electron-induced heterolytic cleavage of gas-phase Ta(NH2) into the Ta cation and the NH2 anion / PBE0-D3(BJ)//ωB97X-D3(BJ) (remark: not checked against measurements; an atom's spin-orbit lowering may be too small) / minimum energy thermochemically required for the reaction at 0 K: 10.84 eV
titanium mononitride (space group No. 225), unsupported (110) film with a thickness of 0.75 nm, made, 5 monolayers, 300 K, transport along [001] / PBEsol on rescaled r2SCAN geometries (remark: not checked against measurements) / Sharvin conductance per width G_Sh/W at a Fermi-level offset of -0.2 eV: 8.52 G₀/nm / Sharvin conductance per width G_Sh/W at a Fermi-level offset of -0.1 eV: 8.08 G₀/nm / Sharvin conductance per width G_Sh/W at a Fermi-level offset of +0.1 eV: 8.85 G₀/nm / Sharvin conductance per width G_Sh/W at a Fermi-level offset of +0.2 eV: 10.5 G₀/nm
bond-breaking step that turns adsorbed AlHI2 into adsorbed AlI2 plus hydrogen adatom on Al/Co-terminated CoAl(110) / harmonic transition-state theory on rev-vdW-DF2 (remark: this method missed its lab check on barriers; only an estimate, as no saddle converged) / reactive sticking coefficient at 300 °C (log10): 0.0
a-TiO2 slab with 4.1 surface OH per nm², reaction O-H* + Ru(EtCp)2 → O-Ru(EtCp)* + EtCpH (Ru(EtCp)2 = bis(ethylcyclopentadienyl)ruthenium) at a full inhibitor layer of bis(dimethylamino)dimethylsilane (bound by SiMe2(NMe2)2 + H* → SiC4H12N* + C2H7N; 2.0 per nm²), 1.46 nm² supercell / r2SCAN+rVV10 (remark: not checked against measurements; one patch of a glass that a learned potential made) / reaction energy with the products still adsorbed, referenced to the separated reactants: 0.92 eV / reaction energy to the fully separated products, referenced to the separated reactants: 1.90 eV
freestanding (100)-oriented tetragonal Hf0.5Zr0.5O2 (P42/nmc) thin film with a thickness of 8 cation layers, indices for lattice parameters 3.6, 3.6 and 5.2 Å, cation planes alternately Hf and Zr, ε_biaxial = -1.5%, pristine surfaces / r2SCAN+rVV10 (remark: not checked against measurements) / energy of the equally strained parent crystal relative to the unstrained bulk monoclinic (P21/c) phase: 109.5 meV per cation
the reaction cyclo[CH2CHCHCHCHCH]* → C6H6* + H* on Ru(10-11) / RPBE//rev-vdW-DF2 (remark: not checked against measurements) / Δ_rE for separately adsorbed species: -0.60 eV
amorphous HfO2 surface with OH at an areal density of 6.7 nm⁻², C atom (bonded to 2 H and 2 C; level with the adsorbate-free surface's top heavy atom) of intact adsorbed BuSH, surface coverage 0.84 nm⁻² / r2SCAN ΔSCF on r2SCAN+rVV10 geometries (remark: its lab check passed, but had no case like this; one small patch, and a learned potential made the glass) / C 1s binding energy (referenced to the vacuum level of the adsorbate-free surface, calibrated to one measured line): 289.37 eV
amorphous In-Ga-Zn oxide (In:Ga:Zn = 2:1:1), In atom (bonded to 6 O at 2.07 to 2.40 Å), defect-free, quenched sample 1 / LAK on r2SCAN geometries (remark: such values missed their lab check, which had only other elements; a learned potential made the glass) / ¹¹⁵In C_Q: 261 MHz
clean amorphous InGaZnO4 with adsorbed NO, undissociated, 0.86 molecules/nm² / rev-vdW-DF2//r2SCAN+rVV10 (remark: not checked against measurements; one small patch, and a learned potential made the glass; a bond of the surface opens) / adsorption energy (negative if bound): -0.30 eV
a-Ta2O5 slab with 4.7 surface OH per nm², butylphosphonic acid adsorbed, 1.27 nm² supercell / rev-vdW-DF2//r2SCAN+rVV10 (remark: not checked against measurements; one patch of a glass that a learned potential made; the slab has a lower form) / molecular adsorption energy (negative if bound): -2.03 eV
isolated Mn⁰–Se⁰ atom pair, zero of energy at infinitely separated atoms, lowest electronic state obtained / scalar-relativistic CCSD(T) (remark: not checked against measurements) / potential energy of interaction with the atoms 1.6 Å apart: 5.072 eV / potential energy of interaction with the atoms 1.8 Å apart: 0.059 eV / potential energy of interaction with the atoms 2 Å apart: -1.811 eV
La-Ga compound LaGa2 (space group No. 191), structure optimized with r2SCAN / LAK (remark: the lattice has imaginary phonons at 295 K in one or more functionals) / v_F (Fermi-surface average): 5.82 ×10⁵ m/s